Relaxed structures from a DFT study of W on Si's site at the Si core of the Frank partial of vacancy type in SiC (P63mc)

They can include metastable forms and reference structures, such as a clean host or a free molecule. Learned potentials proposed many of the starting structures, and made any amorphous part.

The defect in the dipole's cell (C360Si359W, charge +2), relaxed in r2SCAN:
720
Lattice="15.9459 -19.0004 0.0069 16.0182 19.0004 0.1043 0 0 12.3107" pbc="T T T"
C 15.934 -9.076 0.032
Si 19.471 -8.434 0.048
C 21.252 -8.991 0.053
Si 24.796 -8.039 0.067
C 14.194 -6.492 0.051
C 19.48 -6.543 0.069
Si 15.979 -5.932 0.067
Si 21.231 -5.867 0.07
C 16.03 -4.06 0.1
C 21.249 -3.995 0.088
C 10.71 -3.71 0.066
Si 17.789 -3.438 0.103
Si 12.548 -3.338 0.1
C 17.871 -1.564 0.138
Si 21.331 -0.913 0.124
C 8.989 2.865 0.119
C 19.474 3.427 0.14
Si 21.22 4.009 0.122
Si 16.021 4.061 0.144
C 10.687 5.606 0.115
Si 7.118 5.748 0.067
C 16.006 5.933 0.118
C 21.267 5.859 0.099
Si 12.454 6.376 0.116
Si 17.762 6.578 0.109
C 7.126 7.658 0.065
C 12.466 8.256 0.096
C 17.766 8.467 0.089
Si 10.658 8.682 0.087
Si 15.989 9.08 0.09
C 10.661 10.568 0.067
C 12.692 -1.512 0.181
Si 10.98 -0.87 0.232
Si 16.126 -0.935 0.151
C 16.117 0.93 0.176
C 21.243 0.917 0.25
Si 14.38 1.551 0.198
Si 19.504 1.56 0.191
C 14.288 3.411 0.157
Si 10.731 3.746 0.152
C 11.044 0.918 0.29
Si 9.223 1.024 0.396
Si 6.36 0.231 1.224
C 4.496 -0.356 1.349
C 25.244 0.475 1.33
C 8 -3.319 1.408
C 2.631 -2.901 1.449
Si 4.462 -2.305 1.421
Si 0.803 0.326 1.433
C 16.787 -16.752 1.475
C 18.618 -14.198 1.522
C 13.229 -14.046 1.506
Si 15.034 -13.488 1.518
Si 20.408 -13.516 1.549
C 15.038 -11.573 1.545
C 9.725 -11.117 1.522
Si 13.281 -10.831 1.539
C 7.944 -8.392 1.504
Si 11.512 -8.152 1.541
C 6.166 -5.675 1.479
Si 7.971 -5.224 1.464
Si 24.205 -1.14 1.488
Si 27.243 0.548 1.513
C 6.351 2.287 1.48
Si 2.672 2.88 1.473
C 20.401 -11.584 1.575
Si 18.608 -10.994 1.563
C 18.598 -9.093 1.582
C 13.262 -8.94 1.558
C 23.923 -8.74 1.603
Si 16.828 -8.457 1.577
Si 22.117 -8.301 1.596
C 16.844 -6.567 1.603
C 22.118 -6.424 1.609
C 11.518 -6.271 1.558
Si 18.607 -5.936 1.611
Si 13.337 -5.835 1.591
Si 23.862 -5.702 1.604
C 18.647 -4.06 1.637
C 13.398 -3.985 1.635
C 23.843 -3.857 1.601
Si 15.179 -3.419 1.645
Si 20.39 -3.402 1.632
Si 9.818 -3.012 1.608
Si 25.518 -2.982 1.588
C 29.115 -2.933 1.577
C 30.899 -0.306 1.55
C 27.37 2.51 1.569
Si 29.205 3.028 1.581
Si 8.039 3.308 1.632
Si 23.842 3.773 1.557
C 8.029 5.221 1.618
C 23.926 5.617 1.599
Si 25.744 5.987 1.602
Si 9.775 6.098 1.645
Si 20.405 6.517 1.637
C 9.795 7.985 1.628
Si 7.98 8.376 1.606
C 15.121 8.425 1.633
C 20.415 8.394 1.621
Si 23.992 8.721 1.613
Si 13.327 8.941 1.631
Si 18.651 9.082 1.624
C 13.319 10.843 1.61
C 18.641 10.978 1.607
Si 11.512 11.296 1.604
Si 22.202 11.417 1.604
Si 16.859 11.634 1.606
C 11.498 13.218 1.593
C 16.843 13.556 1.588
Si 13.225 14.083 1.587
Si 18.642 14.174 1.58
Si 14.983 16.752 1.563
C 15.277 -1.554 1.69
C 20.492 -1.54 1.669
Si 13.547 -0.916 1.718
Si 18.718 -0.934 1.68
C 13.567 0.927 1.75
C 18.672 0.93 1.721
Si 16.936 1.566 1.714
C 11.677 3.322 1.703
C 16.885 3.441 1.686
C 22.062 3.368 1.661
Si 13.405 3.991 1.692
Si 18.622 4.066 1.676
C 13.369 5.843 1.66
C 18.634 5.937 1.651
Si 15.12 6.539 1.654
C 9.951 -1.18 1.8
Si 11.826 1.507 1.804
Si 22.074 1.528 1.809
C 8.766 -0.069 2.045
C 7.284 -0.56 2.611
Si 7.183 -2.51 2.902
Si 3.574 0.307 2.921
C 14.046 -16.692 3.015
Si 15.886 -16.095 3.02
Si 12.374 -13.32 3.05
Si 8.845 -7.851 3.042
C 8.832 -5.953 3.021
Si 5.315 -4.946 3.01
C 5.348 -3.003 2.97
C 1.724 -0.324 2.961
W 24.46 1.055 3.013
C 3.59 2.239 3.003
Si 5.408 2.91 3.028
C 15.914 -14.173 3.051
Si 17.717 -13.554 3.065
C 17.716 -11.635 3.095
C 12.369 -11.407 3.073
Si 15.941 -10.97 3.089
Si 21.264 -10.882 3.122
Si 10.631 -10.577 3.063
C 15.934 -9.075 3.109
C 21.253 -8.989 3.129
C 10.597 -8.688 3.073
Si 14.176 -8.371 3.102
Si 19.474 -8.431 3.126
Si 24.796 -8.038 3.142
C 14.195 -6.492 3.127
C 19.485 -6.536 3.147
C 24.798 -6.155 3.14
Si 15.98 -5.931 3.144
Si 10.66 -5.574 3.095
Si 26.526 -5.275 3.137
C 10.709 -3.71 3.144
Si 23 -3.306 3.143
C 26.497 -3.323 3.13
Si 28.178 -2.341 3.113
C 23.213 -1.277 3.132
C 28.07 -0.269 3.07
Si 29.992 0.36 3.089
C 24.63 3.016 3.119
Si 26.566 3.272 3.123
C 5.384 4.874 3.081
C 26.573 5.197 3.144
Si 7.118 5.748 3.144
Si 23.067 6.323 3.145
C 7.126 7.659 3.143
C 23.075 8.194 3.15
C 10.66 10.569 3.145
C 21.304 10.846 3.145
C 15.974 10.983 3.148
Si 14.176 11.551 3.145
Si 19.538 11.588 3.143
C 14.15 13.494 3.128
C 19.53 13.507 3.123
Si 15.934 14.187 3.123
C 15.908 16.118 3.104
Si 17.736 16.751 3.09
Si 21.238 -5.859 3.15
C 16.031 -4.059 3.178
C 21.264 -3.972 3.168
Si 17.791 -3.437 3.182
Si 12.548 -3.338 3.178
C 17.874 -1.562 3.218
Si 16.127 -0.934 3.231
Si 21.329 -0.897 3.21
C 8.989 2.865 3.197
C 14.289 3.411 3.236
C 19.475 3.43 3.219
Si 10.731 3.747 3.23
Si 21.224 4.002 3.206
Si 16.023 4.06 3.224
C 10.687 5.607 3.192
C 16.006 5.932 3.197
C 21.269 5.852 3.178
Si 12.454 6.376 3.194
Si 17.763 6.577 3.188
C 12.465 8.256 3.174
C 17.766 8.466 3.167
Si 10.657 8.682 3.165
Si 21.319 8.958 3.156
Si 15.989 9.08 3.168
C 12.691 -1.512 3.259
Si 10.98 -0.87 3.309
C 16.122 0.931 3.261
C 21.209 0.925 3.312
Si 14.383 1.551 3.279
Si 19.484 1.566 3.266
C 11.043 0.918 3.368
Si 9.223 1.024 3.474
Si 6.359 0.231 4.302
C 4.496 -0.356 4.426
Si 7.971 -5.224 4.541
C 7.999 -3.319 4.485
C 2.631 -2.901 4.527
Si 4.462 -2.305 4.499
Si 0.805 0.326 4.511
C 16.788 -16.752 4.553
C 18.619 -14.198 4.6
C 13.23 -14.047 4.585
Si 15.035 -13.488 4.594
Si 20.409 -13.516 4.626
C 15.037 -11.573 4.621
C 9.726 -11.115 4.599
Si 18.608 -10.994 4.64
Si 13.28 -10.832 4.615
C 13.262 -8.941 4.632
C 7.944 -8.392 4.58
Si 11.511 -8.152 4.617
C 11.518 -6.271 4.634
C 6.165 -5.675 4.556
C 30.905 -0.306 4.63
Si 27.289 0.518 4.629
C 6.351 2.287 4.558
Si 2.672 2.88 4.55
Si 14.986 16.753 4.642
C 20.401 -11.584 4.652
C 18.598 -9.092 4.658
C 23.923 -8.739 4.679
Si 16.829 -8.457 4.654
Si 22.117 -8.302 4.673
C 16.845 -6.567 4.679
C 22.118 -6.426 4.686
Si 18.608 -5.935 4.689
Si 13.337 -5.835 4.668
Si 23.863 -5.706 4.678
C 18.649 -4.059 4.714
C 13.397 -3.986 4.712
C 23.846 -3.864 4.679
Si 15.179 -3.419 4.722
Si 20.393 -3.4 4.718
Si 9.818 -3.012 4.686
Si 25.523 -2.999 4.681
C 29.118 -2.933 4.655
C 20.5 -1.536 4.75
Si 24.238 -1.146 4.729
C 25.377 0.358 4.653
C 27.375 2.502 4.663
Si 29.208 3.027 4.667
Si 8.038 3.308 4.71
Si 23.845 3.795 4.694
C 8.029 5.221 4.696
C 23.926 5.629 4.679
C 13.369 5.843 4.738
C 18.636 5.936 4.731
Si 25.745 5.991 4.69
Si 9.775 6.098 4.723
Si 15.12 6.539 4.732
Si 20.407 6.514 4.718
C 9.795 7.985 4.706
Si 7.981 8.376 4.684
C 15.121 8.425 4.711
C 20.416 8.392 4.699
Si 23.992 8.722 4.689
Si 13.327 8.941 4.708
Si 18.652 9.081 4.702
C 13.319 10.844 4.688
C 18.642 10.978 4.685
Si 11.511 11.296 4.681
Si 22.202 11.417 4.681
Si 16.859 11.634 4.684
C 11.498 13.219 4.67
C 16.843 13.557 4.665
Si 13.226 14.083 4.665
Si 18.642 14.174 4.657
C 15.277 -1.554 4.767
Si 13.547 -0.916 4.796
Si 18.725 -0.934 4.76
C 13.567 0.926 4.828
C 18.692 0.931 4.812
Si 22.138 1.523 4.829
Si 16.947 1.565 4.801
C 11.677 3.322 4.78
C 16.889 3.441 4.766
C 22.072 3.362 4.75
Si 13.405 3.991 4.77
Si 18.628 4.065 4.759
C 9.95 -1.18 4.878
Si 11.826 1.507 4.882
C 8.765 -0.069 5.122
C 7.284 -0.56 5.689
C 5.348 -3.003 6.048
Si 7.183 -2.51 5.979
C 1.725 -0.324 6.04
Si 3.574 0.307 5.999
C 14.05 -16.694 6.096
Si 15.886 -16.095 6.099
C 15.914 -14.172 6.129
Si 17.717 -13.554 6.142
Si 12.382 -13.304 6.13
Si 10.634 -10.573 6.141
C 10.597 -8.685 6.149
Si 8.845 -7.85 6.119
C 8.832 -5.953 6.098
Si 5.315 -4.946 6.087
Si 24.58 1.246 6.064
C 3.59 2.239 6.081
Si 5.408 2.91 6.106
C 17.716 -11.635 6.171
C 12.377 -11.395 6.152
Si 15.942 -10.97 6.166
Si 21.264 -10.883 6.199
C 15.934 -9.075 6.186
C 21.252 -8.991 6.206
Si 14.176 -8.371 6.178
Si 19.472 -8.434 6.204
Si 24.797 -8.039 6.218
C 14.195 -6.493 6.204
C 19.481 -6.543 6.225
C 24.799 -6.158 6.215
Si 15.979 -5.932 6.221
Si 21.232 -5.867 6.23
Si 10.66 -5.574 6.173
Si 26.528 -5.276 6.219
C 21.253 -3.994 6.247
C 10.709 -3.71 6.221
Si 22.986 -3.325 6.233
C 26.505 -3.336 6.216
Si 28.182 -2.344 6.197
C 23.152 -1.419 6.228
C 28.11 -0.277 6.167
Si 29.999 0.355 6.178
C 24.681 3.067 6.2
Si 26.557 3.318 6.213
C 5.384 4.874 6.158
C 26.593 5.23 6.223
Si 7.118 5.748 6.222
Si 23.066 6.333 6.228
C 7.126 7.658 6.22
C 23.075 8.202 6.227
C 17.766 8.466 6.245
Si 10.658 8.682 6.242
Si 21.318 8.961 6.234
Si 15.989 9.08 6.245
C 10.661 10.568 6.222
C 21.304 10.847 6.222
C 15.974 10.983 6.226
Si 14.176 11.551 6.223
Si 19.538 11.589 6.22
C 14.15 13.494 6.206
C 19.53 13.508 6.2
Si 15.934 14.187 6.201
C 15.908 16.117 6.183
Si 17.736 16.751 6.169
C 16.031 -4.06 6.255
Si 17.791 -3.438 6.259
Si 12.547 -3.338 6.255
C 17.874 -1.563 6.293
C 12.691 -1.513 6.336
Si 16.128 -0.936 6.307
Si 21.357 -0.911 6.297
C 16.123 0.93 6.338
Si 19.551 1.561 6.346
C 8.988 2.865 6.274
C 14.29 3.411 6.313
C 19.488 3.426 6.299
Si 10.731 3.746 6.307
Si 21.234 3.999 6.296
Si 16.024 4.06 6.301
C 10.687 5.607 6.27
C 16.007 5.932 6.274
C 21.272 5.853 6.258
Si 12.454 6.376 6.272
Si 17.763 6.577 6.266
C 12.466 8.256 6.251
Si 10.979 -0.87 6.387
C 11.043 0.918 6.445
C 21.327 0.925 6.395
Si 14.384 1.551 6.356
Si 9.222 1.024 6.552
Si 6.359 0.231 7.38
C 4.496 -0.356 7.504
C 16.788 -16.752 7.632
C 6.165 -5.674 7.634
Si 7.971 -5.224 7.619
C 7.999 -3.318 7.563
C 2.631 -2.901 7.605
Si 4.462 -2.305 7.577
Si 0.805 0.325 7.592
C 25.301 0.438 7.601
C 6.35 2.287 7.636
Si 2.672 2.88 7.628
C 18.619 -14.198 7.677
C 13.233 -14.042 7.662
Si 15.036 -13.487 7.672
Si 20.409 -13.516 7.704
C 15.04 -11.572 7.699
C 20.401 -11.585 7.73
C 9.729 -11.103 7.677
Si 18.608 -10.995 7.718
Si 13.285 -10.825 7.694
C 18.597 -9.094 7.736
C 13.263 -8.936 7.71
Si 16.828 -8.458 7.732
C 7.944 -8.388 7.658
Si 11.512 -8.15 7.695
C 11.518 -6.269 7.712
Si 13.337 -5.835 7.745
C 29.12 -2.937 7.737
Si 24.237 -1.118 7.739
C 30.91 -0.307 7.714
Si 27.231 0.522 7.684
C 27.373 2.513 7.736
Si 29.201 3.028 7.744
C 16.843 13.557 7.743
Si 13.225 14.082 7.744
Si 18.642 14.175 7.735
Si 14.986 16.752 7.722
C 23.924 -8.742 7.757
Si 22.117 -8.306 7.751
C 16.843 -6.568 7.757
C 22.118 -6.434 7.764
Si 18.607 -5.937 7.767
Si 23.865 -5.716 7.76
C 18.646 -4.061 7.792
C 13.397 -3.986 7.79
C 23.848 -3.891 7.76
Si 15.179 -3.42 7.799
Si 20.391 -3.403 7.793
Si 9.818 -3.012 7.764
Si 25.506 -2.987 7.757
C 15.276 -1.555 7.843
C 20.491 -1.537 7.824
Si 18.726 -0.936 7.835
Si 8.038 3.308 7.787
C 16.892 3.44 7.841
C 22.086 3.364 7.836
Si 23.866 3.809 7.76
Si 13.405 3.991 7.847
Si 18.631 4.062 7.835
C 8.028 5.221 7.773
C 23.93 5.646 7.753
C 13.369 5.843 7.815
C 18.637 5.934 7.807
Si 25.751 6.005 7.767
Si 9.775 6.098 7.801
Si 15.12 6.539 7.809
Si 20.407 6.516 7.795
C 9.796 7.984 7.783
Si 7.981 8.375 7.761
C 15.122 8.425 7.788
C 20.416 8.394 7.776
Si 23.993 8.727 7.767
Si 13.328 8.941 7.786
Si 18.652 9.082 7.779
C 13.319 10.842 7.765
C 18.642 10.978 7.763
Si 11.512 11.295 7.76
Si 22.201 11.418 7.759
Si 16.859 11.634 7.761
C 11.499 13.214 7.75
Si 13.547 -0.916 7.872
C 13.566 0.926 7.904
C 18.71 0.93 7.876
Si 16.959 1.565 7.869
C 11.677 3.322 7.857
C 9.95 -1.18 7.955
Si 11.825 1.507 7.958
Si 22.173 1.524 8.002
C 8.765 -0.07 8.2
C 7.284 -0.56 8.767
Si 24.48 1.28 9.036
C 5.348 -3.003 9.126
Si 7.183 -2.51 9.057
C 1.725 -0.324 9.119
Si 3.574 0.307 9.078
C 14.046 -16.694 9.172
Si 15.883 -16.096 9.176
C 15.914 -14.173 9.207
Si 17.716 -13.554 9.22
Si 12.384 -13.297 9.205
C 17.716 -11.636 9.25
C 12.381 -11.388 9.229
Si 15.942 -10.97 9.244
Si 10.637 -10.569 9.219
C 10.598 -8.682 9.228
Si 8.846 -7.849 9.198
C 8.832 -5.952 9.176
Si 5.315 -4.946 9.165
C 28.078 -0.274 9.231
Si 29.98 0.356 9.248
C 3.59 2.239 9.159
Si 5.408 2.91 9.184
C 5.383 4.874 9.236
Si 17.736 16.751 9.247
Si 21.264 -10.884 9.277
C 15.934 -9.075 9.264
C 21.252 -8.993 9.285
Si 14.176 -8.369 9.257
Si 19.471 -8.435 9.281
Si 24.799 -8.043 9.298
C 14.194 -6.492 9.282
C 19.48 -6.545 9.302
C 24.802 -6.168 9.297
Si 15.979 -5.932 9.299
Si 21.232 -5.867 9.305
Si 10.66 -5.573 9.251
Si 26.525 -5.275 9.295
C 16.029 -4.061 9.332
C 21.251 -3.996 9.323
C 10.71 -3.71 9.299
Si 17.788 -3.438 9.335
Si 12.548 -3.338 9.333
Si 22.987 -3.322 9.295
C 26.499 -3.339 9.292
Si 28.17 -2.34 9.271
C 23.151 -1.42 9.278
C 24.695 3.095 9.268
Si 26.548 3.327 9.282
C 26.6 5.243 9.298
C 10.687 5.606 9.348
Si 7.118 5.748 9.3
C 21.271 5.856 9.335
Si 23.067 6.338 9.301
Si 12.454 6.375 9.349
Si 17.763 6.576 9.342
C 7.126 7.658 9.298
C 23.075 8.206 9.305
C 12.467 8.255 9.329
C 17.766 8.466 9.322
Si 10.659 8.68 9.32
Si 21.318 8.963 9.311
Si 15.989 9.08 9.323
C 10.663 10.564 9.3
C 21.304 10.849 9.3
C 15.975 10.983 9.304
Si 14.176 11.55 9.301
Si 19.538 11.59 9.298
C 14.15 13.493 9.285
C 19.53 13.508 9.278
Si 15.934 14.186 9.28
C 15.909 16.117 9.262
C 17.87 -1.563 9.368
C 12.691 -1.513 9.414
Si 16.127 -0.935 9.382
Si 21.351 -0.913 9.37
C 16.126 0.93 9.408
Si 14.386 1.551 9.43
Si 19.53 1.558 9.43
C 8.988 2.865 9.352
C 14.289 3.411 9.389
C 19.485 3.426 9.377
Si 10.731 3.746 9.384
Si 21.234 4.002 9.367
Si 16.023 4.06 9.376
C 16.006 5.932 9.351
Si 10.98 -0.87 9.464
C 11.043 0.918 9.522
C 21.272 0.918 9.496
Si 9.222 1.024 9.629
Si 6.36 0.231 10.457
C 8 -3.318 10.641
C 4.496 -0.356 10.582
C 25.259 0.454 10.607
C 16.787 -16.752 10.709
C 13.232 -14.042 10.739
Si 15.034 -13.488 10.75
C 7.944 -8.389 10.737
C 6.165 -5.674 10.712
Si 7.971 -5.224 10.697
C 2.631 -2.901 10.683
Si 4.462 -2.305 10.655
Si 0.801 0.325 10.668
Si 27.193 0.532 10.737
C 6.351 2.287 10.714
Si 2.671 2.88 10.706
C 18.618 -14.199 10.756
Si 20.408 -13.516 10.782
C 15.04 -11.572 10.778
C 20.401 -11.585 10.808
C 9.729 -11.103 10.754
Si 18.607 -10.995 10.796
Si 13.285 -10.824 10.772
C 18.597 -9.095 10.814
C 13.264 -8.935 10.789
C 23.924 -8.742 10.836
Si 16.828 -8.458 10.81
Si 22.117 -8.305 10.828
Si 11.512 -8.15 10.774
C 16.842 -6.568 10.835
C 22.117 -6.433 10.842
C 11.518 -6.269 10.791
Si 18.605 -5.938 10.843
Si 13.337 -5.835 10.824
Si 23.864 -5.714 10.834
C 23.845 -3.889 10.833
Si 9.818 -3.012 10.841
Si 25.501 -2.983 10.828
C 29.115 -2.934 10.812
Si 24.229 -1.112 10.775
C 30.899 -0.308 10.787
C 27.366 2.516 10.809
Si 29.195 3.027 10.817
Si 23.865 3.813 10.814
C 23.929 5.649 10.828
Si 25.752 6.005 10.839
Si 7.981 8.375 10.84
Si 23.993 8.725 10.846
C 13.319 10.842 10.843
C 18.641 10.979 10.84
Si 11.512 11.294 10.837
Si 22.202 11.418 10.837
Si 16.859 11.634 10.839
C 11.498 13.214 10.827
C 16.843 13.556 10.821
Si 13.223 14.083 10.821
Si 18.642 14.174 10.813
Si 14.982 16.752 10.798
C 18.643 -4.063 10.869
C 13.397 -3.986 10.868
Si 15.179 -3.419 10.877
Si 20.387 -3.406 10.865
C 15.277 -1.554 10.921
C 20.48 -1.543 10.897
Si 13.547 -0.916 10.95
Si 18.718 -0.936 10.909
Si 16.945 1.565 10.947
Si 8.039 3.308 10.865
C 11.677 3.322 10.935
C 16.886 3.441 10.918
C 22.08 3.369 10.909
Si 13.405 3.991 10.924
Si 18.625 4.064 10.908
C 8.029 5.221 10.851
C 13.369 5.843 10.892
C 18.635 5.936 10.884
Si 9.775 6.098 10.878
Si 15.12 6.538 10.886
Si 20.405 6.519 10.869
C 9.796 7.984 10.861
C 15.122 8.424 10.866
C 20.415 8.396 10.853
Si 13.328 8.94 10.864
Si 18.652 9.083 10.857
C 9.951 -1.18 11.033
C 13.567 0.926 10.979
C 18.685 0.929 10.955
Si 11.826 1.507 11.035
Si 22.135 1.528 11.07
C 8.765 -0.069 11.278
C 7.285 -0.56 11.845
Si 24.425 1.29 12.025
Si 7.183 -2.51 12.135
C 14.044 -16.694 12.246
Si 5.315 -4.946 12.243
C 5.348 -3.003 12.204
C 1.724 -0.324 12.195
Si 3.574 0.307 12.154
C 3.589 2.239 12.236
Si 15.884 -16.096 12.252
C 15.913 -14.173 12.285
Si 17.716 -13.554 12.298
Si 12.381 -13.301 12.28
C 17.716 -11.635 12.328
C 12.379 -11.392 12.305
Si 15.942 -10.97 12.322
Si 10.635 -10.574 12.297
C 10.598 -8.685 12.307
Si 14.176 -8.37 12.336
Si 8.846 -7.85 12.276
C 8.832 -5.953 12.254
Si 10.66 -5.574 12.329
Si 28.168 -2.342 12.345
C 23.13 -1.416 12.328
C 28.053 -0.273 12.299
Si 29.98 0.359 12.322
Si 5.408 2.909 12.261
C 24.691 3.085 12.331
Si 26.542 3.323 12.346
C 5.383 4.874 12.314
C 15.907 16.117 12.338
Si 17.735 16.75 12.324
Si 21.264 -10.883 12.356
C 24.798 -6.158 12.378
Si 26.526 -5.277 12.37
Si 22.978 -3.321 12.358
C 26.498 -3.338 12.363
C 26.598 5.236 12.374
Si 23.066 6.329 12.377
C 23.076 8.199 12.384
Si 21.318 8.96 12.389
C 21.304 10.847 12.378
C 15.974 10.983 12.382
Si 14.176 11.55 12.378
Si 19.538 11.589 12.376
C 14.15 13.494 12.362
C 19.53 13.508 12.356
Si 15.934 14.187 12.357
